Task: estimate the transition-state theory on RPBE with r2SCAN+rVV10's prefactor result for a single Pd adatom on uncoated ZrN(100) (remark: the same calculation in r2SCAN+rVV10 missed its lab check on barriers; the program warned about an electronic state; only a scale, as the barrier is under 3 kT).
Answer: hopping rate per path in the easiest direction at 25 °C 8.5e+10 s⁻¹, hopping rate per path in the easiest direction at 100 °C 1.4e+11 s⁻¹, hopping rate per path in the easiest direction at 250 °C 2.5e+11 s⁻¹ and hopping rate per path in the easiest direction at 400 °C 3.4e+11 s⁻¹

Task: estimate the transition-state theory on r2SCAN+rVV10 with PBEsol's prefactor result for Nb/Pd(111) (single adatom) (remark: this method missed its lab check on barriers; the slab's magnetism may be an artefact).
Answer: hopping rate per path in the easiest direction at 25 °C 1.4e+11 s⁻¹

Task: estimate the transition-state theory on RPBE with PBEsol's prefactor result for a single Co adatom on Rh(110) (remark: the same calculation in r2SCAN+rVV10 missed its lab check on barriers).
Answer: hopping rate per path in the easiest direction at 25 °C 410000 s⁻¹, hopping rate per path in the easiest direction at 100 °C 9.2e+06 s⁻¹, hopping rate per path in the easiest direction at 250 °C 3.2e+08 s⁻¹ and hopping rate per path in the easiest direction at 400 °C 2.3e+09 s⁻¹

Task: estimate the transition-state theory on r2SCAN+rVV10 result for Zn/Mo(211) (single adatom) (remark: this method missed its lab check on barriers; the program warned about an electronic state; the slab's magnetism may be an artefact).
Answer: hopping rate per path in the easiest direction at 25 °C 3.3e+06 s⁻¹, hopping rate per path in the easiest direction at 100 °C 4.9e+07 s⁻¹, hopping rate per path in the easiest direction at 250 °C 1.1e+09 s⁻¹ and hopping rate per path in the easiest direction at 400 °C 6e+09 s⁻¹

Q: What does transition-state theory on rev-vdW-DF2 give for Pb_1 on monolayer MoTe₂ (remark: the same calculation in r2SCAN+rVV10 missed its lab check on barriers; the prefactor is assumed, and may be tenfold off; only a scale, as the barrier is under 3 kT)?
A: The hopping rate per path in the easiest direction at 100 °C is 4.9e+11 s⁻¹, the hopping rate per path in the easiest direction at 250 °C is 1.5e+12 s⁻¹ and the hopping rate per path in the easiest direction at 400 °C is 3e+12 s⁻¹.

Task: estimate the transition-state theory on RPBE result for B/Ni(111) (single adatom) (remark: the same calculation in r2SCAN+rVV10 missed its lab check on barriers).
Answer: hopping rate per path in the easiest direction at 25 °C 5.5e+09 s⁻¹, hopping rate per path in the easiest direction at 100 °C 2.5e+10 s⁻¹, hopping rate per path in the easiest direction at 250 °C 1.4e+11 s⁻¹ and hopping rate per path in the easiest direction at 400 °C 3.6e+11 s⁻¹

Task: estimate the transition-state theory on RPBE with rev-vdW-DF2's prefactor result for a single Hf atom adsorbed on clean TiN(111) with Ti as the outermost layer (remark: the same calculation in r2SCAN+rVV10 missed its lab check on barriers; the program warned about an electronic state; the slab's magnetism may be an artefact; only a scale, as the barrier is under 3 kT).
Answer: hopping rate per path in the easiest direction at 400 °C 9.1e+10 s⁻¹

Q: What does transition-state theory on PBEsol with r2SCAN+rVV10's prefactor give for Zn/Ru(0001) (single adatom) (remark: the same calculation in r2SCAN+rVV10 missed its lab check on barriers; only a scale, as the barrier is under 3 kT)?
A: The hopping rate per path in the easiest direction at 250 °C is 2.1e+11 s⁻¹ and the hopping rate per path in the easiest direction at 400 °C is 3.4e+11 s⁻¹.

Q: What does transition-state theory on PBEsol with r2SCAN+rVV10's prefactor give for an isolated Pt atom adsorbed on graphene at +1.5% biaxial strain (remark: the same calculation in r2SCAN+rVV10 missed its lab check on barriers; only a scale, as the barrier is under 3 kT)?
A: The hopping rate per path in the easiest direction at 400 °C is 1.4e+11 s⁻¹.

Q: What does transition-state theory on HSE06//r2SCAN+rVV10 give for a single Sb adatom on monolayer 1T-PtS2 (remark: the same calculation in r2SCAN+rVV10 missed its lab check on barriers; assumes that the spin changes freely along the path; functionals disagree on its spin; the prefactor is assumed, and may be tenfold off; only a scale, as the barrier is under 3 kT)?
A: The hopping rate per path in the easiest direction at 400 °C is 1.3e+12 s⁻¹.

Task: estimate the transition-state theory on HSE06//r2SCAN+rVV10 with r2SCAN+rVV10's prefactor result for a single Au adatom on bare rutile TiO2(110) (remark: the same calculation in r2SCAN+rVV10 missed its lab check on barriers; depends on the slab's thickness).
Answer: hopping rate per path in the easiest direction at 25 °C 5.1e+08 s⁻¹, hopping rate per path in the easiest direction at 100 °C 2.7e+09 s⁻¹, hopping rate per path in the easiest direction at 250 °C 1.8e+10 s⁻¹ and hopping rate per path in the easiest direction at 400 °C 5.1e+10 s⁻¹

Task: estimate the transition-state theory on HSE06//r2SCAN+rVV10 result for a single F adatom on uncoated InAs(110) (remark: the same calculation in r2SCAN+rVV10 missed its lab check on barriers; the program warned about an electronic state; the prefactor is assumed, and may be tenfold off).
Answer: hopping rate per path in the easiest direction at 25 °C 3700 s⁻¹, hopping rate per path in the easiest direction at 100 °C 330000 s⁻¹, hopping rate per path in the easiest direction at 250 °C 6e+07 s⁻¹ and hopping rate per path in the easiest direction at 400 °C 1.1e+09 s⁻¹

Task: estimate the transition-state theory on RPBE with r2SCAN+rVV10's prefactor result for a single Co adatom on one layer of pseudomorphic Cu on Pt(111) (remark: not checked against measurements; it's partly embedded in the top layer; the added element's arrangement is assumed; only a scale, as the barrier is under 3 kT).
Answer: hopping rate per path in the easiest direction at 25 °C 6.6e+11 s⁻¹, hopping rate per path in the easiest direction at 100 °C 9.7e+11 s⁻¹, hopping rate per path in the easiest direction at 250 °C 1.5e+12 s⁻¹ and hopping rate per path in the easiest direction at 400 °C 1.9e+12 s⁻¹

Q: What does transition-state theory on r2SCAN+rVV10 give for a single Os adatom on bare MgO(100) (remark: this method missed its lab check on barriers; functionals disagree on its spin)?
A: The hopping rate per path in the easiest direction at 25 °C is 160 s⁻¹, the hopping rate per path in the easiest direction at 100 °C is 14000 s⁻¹, the hopping rate per path in the easiest direction at 250 °C is 2.2e+06 s⁻¹ and the hopping rate per path in the easiest direction at 400 °C is 3.8e+07 s⁻¹.

Task: estimate the transition-state theory on r2SCAN+rVV10 result for a single Ga adatom on monolayer h-BN (remark: this method missed its lab check on barriers; the search for paths was incomplete; only a scale, as the barrier is under 3 kT).
Answer: hopping rate per path in the easiest direction at 25 °C 3.5e+11 s⁻¹, hopping rate per path in the easiest direction at 100 °C 4.1e+11 s⁻¹, hopping rate per path in the easiest direction at 250 °C 4.9e+11 s⁻¹ and hopping rate per path in the easiest direction at 400 °C 5.4e+11 s⁻¹

Task: estimate the transition-state theory on RPBE result for Cl/Fe(100) (single adatom) (remark: the same calculation in r2SCAN+rVV10 missed its lab check on barriers; only a scale, as the barrier is under 3 kT).
Answer: hopping rate per path in the easiest direction at 25 °C 2.2e+11 s⁻¹, hopping rate per path in the easiest direction at 100 °C 3.5e+11 s⁻¹, hopping rate per path in the easiest direction at 250 °C 6e+11 s⁻¹ and hopping rate per path in the easiest direction at 400 °C 8.1e+11 s⁻¹